Simulation summary

optB88-vdW//rev-vdW-DF2 gives CH₃C(O)CHC(CH₂)O on Ni/Si-terminated NiSi(111) (remark: the same calculation in rev-vdW-DF2 missed its lab check) a formation energy (against CH4(g), H2O(g) and H2(g)) of 3.27 eV.
DFT (r2SCAN) predicts that interstitial H near the interface of SiO2 on the polar faces of Al0.25Ga0.75N (4.8 Å into the Al0.25Ga0.75N from interface 2, the N face, (000-1), of Al0.25Ga0.75N against SiO2, bonded to 1 N at charge +1, bonded to 2 Al + 1 Ga at charge -1) (remark: one site in one model; shallow levels aren't counted) has a stable charge with the Fermi level at the VBM of Al0.25Ga0.75N of 1 e and a stable charge with the Fermi level at the CBM of Al0.25Ga0.75N of -1 e.
DD-PBE0 gives interstitial O₂ in a-InGaZnO with In:Ga:Zn = 4:1:1 (site by a void, relaxed structure for q = 0: triplet O₂, zero metal coordination on each O) (remark: a learned potential made the glass; not checked against measurements, and a related check on crystals missed; one site in one model) an effective correlation energy U of 0.74 eV.
ωB97X-D3(BJ) predicts that gaseous InMe(tBu) (name: (tert-butyl)(methyl)indium) has a zero-point energy of 4.226 eV.
r²SCAN+rVV10 gives a 180° ferroelectric domain wall lying in the (101̄0) plane of wurtzite Ga₀.₉₁₇In₀.₀₈₃N (IDB* boundary (zigzag), random-alloy model with 216 sites, one configuration only) (remark: not checked against measurements) a wall energy of 319 mJ/m² and a mean barrier for the wall to move one step, held flat of 572 mJ/m².
ωB97M-V//ωB97X-D3(BJ) gives gaseous SnBr⁻ (anion of: tin monobromide) a ground-state spin multiplicity of 3.
r²SCAN-D4//ωB97X-D3(BJ) (ωB97X-V for some structures) predicts that the gas-phase oxidative addition Ru(cymene) + HI → RuH(cymene)I (cymene: p-cymene) (remark: the same calculation in ωB97M-V missed its lab check on activation energies) has an activation enthalpy at 298 K (from separated reactants, triplet path) of -81.4 kJ/mol.
hybrid DFT (HSE06) predicts that three-coordinated Si defect (2 × Si, 1 × O neighbors) near the interface of Si(001) with HfO₂ (0.5 Å into the silicon from its upper (001) interface with HfO₂ (interface 1)) (remark: one site in one model; this method failed its lab check) has an effective correlation energy U (charge 0) of 0.73 eV.
B3LYP-D4/C-PCM predicts that silicon–oxygen bond rupture by F⁻ together with NH₄⁺ in water for the Si(CH₃)₃–OSiH₃ cluster representing a low-k organosilicate (explicit solvation by 3 extra waters, 1 molar etchant in preassociated form, associative channel) (remark: this method missed its lab check) has a Gibbs energy rise at 25 °C (between the two points that set ωB97M-V's barrier) of 94.6 kJ/mol.
B2GP-PLYP-D3(BJ)//ωB97X-D3(BJ) predicts that the gas-phase dissociative electron attachment e⁻ + AlMe2(OH) → AlMe2⁻ + OH (remark: not checked against measurements) has a thermochemical threshold energy at 0 K of 4.79 eV.
DD-PBE0 on r²SCAN+rVV10 geometries gives rutile TiO2 with 2 Ga for Ti and 1 Mo for Ti in 8 formula units (lowest arrangement found, stress-free, space group Imm2) (remark: not checked against measurements) a calculated band gap of 2.97 eV.
HSE06 on r²SCAN geometries gives a Zn atom (bonded to 5 O at 1.94 to 2.31 Å) in a-InGaZnO₄ obtained at a quenching rate of 270 K ps⁻¹ (sample 8, generated by quenching, no defect introduced) (remark: such values missed their lab check; a learned potential made the glass; the sign means little, as η is near 1) a quadrupole coupling C_Q of ⁶⁷Zn of -19.5 MHz.